a shorted capacitor of wurtzite AlN (0001) between NbN(110) electrodes, 8 cation planes thick, rock-salt NbN strained to fit the film, abrupt single-domain model by TASK on r²SCAN+rVV10 geometries (remark: the same calculation in HSE06 missed its lab check) → conduction-band offset from the electrode Fermi level (P away from the interface) 3.87 eV, φ_Bn at the interface where P points from the film into the electrode 3.04 eV, hole barrier Φ_h at the interface with negative bound polarization charge 2.12 eV, hole SBH at the interface on the head side of the polarization vector 2.95 eV
short-circuited Au(001)/BaTiO3(001)/Au(001) capacitor with a tetragonal P4mm film, 16 cation planes thick, ending in TiO2 below and BaO above, fcc Au strained to fit the film, abrupt single-domain model, polarized toward the top interface by r²SCAN+rVV10 (remark: the same calculation in HSE06 missed its lab check; sensitive to the k-mesh; a band edge is near the Fermi level in r2SCAN+rVV10, so carriers may spill into the film) → conduction-band offset from the electrode Fermi level (P away from the interface) 0.20 eV, φ_Bn at the interface where P points from the film into the electrode 0.37 eV, hole barrier Φ_h at the interface with negative bound polarization charge 2.03 eV, hole SBH at the interface on the head side of the polarization vector 1.86 eV
(0001)-oriented wurtzite Al0.67Sc0.33N between shorted (110)-oriented niobium electrodes, t = 8 cation layers, ordered zigzag chains of minority cations, bcc Nb strained to film, monodomain, abrupt interfaces by r²SCAN+rVV10 (remark: the same calculation in HSE06 missed its lab check; the electrode is strained by up to 5.1%) → conduction-band offset from the electrode Fermi level (P away from the interface) 0.76 eV, φ_Bn at the interface where P points from the film into the electrode 0.88 eV, hole barrier Φ_h at the interface with negative bound polarization charge 2.54 eV, hole SBH at the interface on the head side of the polarization vector 2.43 eV
(0001)-oriented wurtzite Al0.67Sc0.33N between shorted (111)-oriented aluminum electrodes, 8 cation planes thick, ordered alloy with zigzag chains of the rarer cation, fcc Al strained to fit the film, abrupt single-domain model, with 1/3 O added for each outermost cation at its top interface, polarized away from the top interface by PBEsol with a finer k-mesh on r²SCAN+rVV10 geometries (remark: the same calculation in HSE06 missed its lab check; an electrode reconstructed) → conduction-band offset from the electrode Fermi level (P away from the interface) 1.52 eV, φ_Bn at the interface where P points from the film into the electrode 0.75 eV, hole barrier Φ_h at the interface with negative bound polarization charge 1.05 eV, hole SBH at the interface on the head side of the polarization vector 1.83 eV
w-GaN(0001) parallel-plate capacitor (RhAl(110) plates, shorted, V = 0), 8-cation-layer film, RhAl electrodes (CsCl structure) strained to the film's lattice, monodomain, sharp interfaces by r²SCAN+rVV10 (remark: the same calculation in HSE06 missed its lab check; the electrode is strained by up to 7.4%; in GaN, electron barriers came out too high and hole barriers too low) → conduction-band offset from the electrode Fermi level (P away from the interface) 0.57 eV, φ_Bn at the interface where P points from the film into the electrode 1.35 eV, hole barrier Φ_h at the interface with negative bound polarization charge 1.73 eV, hole SBH at the interface on the head side of the polarization vector 0.95 eV
short-circuited SrRuO3/BaTiO3/SrRuO3 (001) capacitor with a tetragonal P4mm film and SrO-terminated electrodes, film: 25 cation layers, termination: TiO2, electrodes: SrRuO3 (cubic perovskite) strained to the film, model: abrupt single-domain by PBEsol on r²SCAN+rVV10 geometries (remark: the same calculation in HSE06 missed its lab check; a band edge is near the Fermi level in r2SCAN+rVV10, so carriers may spill into the film) → conduction-band offset from the electrode Fermi level (P away from the interface) 0.88 eV, φ_Bn at the interface where P points from the film into the electrode 0.06 eV, hole barrier Φ_h at the interface with negative bound polarization charge 0.93 eV, hole SBH at the interface on the head side of the polarization vector 1.75 eV
short-circuited SrMoO3/PbZr0.5Ti0.5O3/SrMoO3 (001) capacitor with a tetragonal P4mm film and SrO-terminated electrodes, 17 cation planes thick, ending in (Zr,Ti)O2, ordered alloy, cubic perovskite SrMoO3 strained to fit the film, abrupt single-domain model by r²SCAN+rVV10 (remark: the same calculation in HSE06 missed its lab check; carriers spilled into the film in r2SCAN+rVV10, so barriers and fields reflect a pinned band edge, not the interface) → conduction-band offset from the electrode Fermi level (P away from the interface) 1.33 eV, φ_Bn at the interface where P points from the film into the electrode -0.52 eV, hole barrier Φ_h at the interface with negative bound polarization charge 1.51 eV, hole SBH at the interface on the head side of the polarization vector 3.36 eV
short-circuited Pt(001)/PbTiO3(001)/Pt(001) capacitor with a tetragonal P4mm film, 17 cation planes with TiO2 outermost, ε_biaxial = -3%, Pt in the fcc structure strained to the film's in-plane cell, sharp-interface monodomain model by r²SCAN+rVV10 (remark: the same calculation in HSE06 missed its lab check) → conduction-band offset from the electrode Fermi level (P away from the interface) 1.41 eV, φ_Bn at the interface where P points from the film into the electrode 1.61 eV, hole barrier Φ_h at the interface with negative bound polarization charge 0.70 eV, hole SBH at the interface on the head side of the polarization vector 0.50 eV
a shorted capacitor of wurtzite GaN (0001) between Si-ended NiSi2(111) electrodes, 8 cation planes thick, fluorite-type NiSi2 strained to fit the film, abrupt single-domain model by RPBE on r²SCAN+rVV10 geometries (remark: the same calculation in HSE06 missed its lab check; carriers spilled into the film in r2SCAN+rVV10, so barriers and fields reflect a pinned band edge, not the interface; in GaN, electron barriers came out too high and hole barriers too low) → conduction-band offset from the electrode Fermi level (P away from the interface) -0.30 eV, φ_Bn at the interface where P points from the film into the electrode 0.72 eV, hole barrier Φ_h at the interface with negative bound polarization charge 2.29 eV, hole SBH at the interface on the head side of the polarization vector 1.27 eV
a shorted capacitor of monoclinic (P21/c) Hf0.5Zr0.5O2 (001) between Si-ended CoSi2(001) electrodes, 8 cation planes thick, ordered alloy, clamped to the polar phase's lattice, twofold axis a along the polar phase's long axis, fluorite-type CoSi2 strained to fit the film, abrupt single-domain model by TASK on r²SCAN+rVV10 geometries (remark: the same calculation in HSE06 missed its lab check; the electrode is strained by up to 5.1%) → electron injection barrier (average of top and bottom contacts) 1.13 eV, E_F − E_VBM (mean of both interfaces) 4.02 eV
short-circuited Pt(001)/BaTiO3(001)/Pt(001) capacitor with a tetragonal P4mm film, 13 cation planes thick, ending in TiO2, fcc Pt strained to fit the film, abrupt single-domain model by PBEsol with a finer k-mesh on r²SCAN+rVV10 geometries (remark: the same calculation in HSE06 missed its lab check; carriers spilled into the film in r2SCAN+rVV10, so barriers and fields reflect a pinned band edge, not the interface) → conduction-band offset from the electrode Fermi level (P away from the interface) 0.18 eV, φ_Bn at the interface where P points from the film into the electrode -0.23 eV, hole barrier Φ_h at the interface with negative bound polarization charge 1.62 eV, hole SBH at the interface on the head side of the polarization vector 2.03 eV
a shorted capacitor of wurtzite AlN (0001) between Zr-ended ZrB2(0001) electrodes, 8 cation planes thick, AlB2-type ZrB2 strained to fit the film, abrupt single-domain model by r²SCAN+rVV10 (remark: the same calculation in HSE06 missed its lab check) → conduction-band offset from the electrode Fermi level (P away from the interface) 0.69 eV, φ_Bn at the interface where P points from the film into the electrode 2.84 eV, hole barrier Φ_h at the interface with negative bound polarization charge 4.29 eV, hole SBH at the interface on the head side of the polarization vector 2.15 eV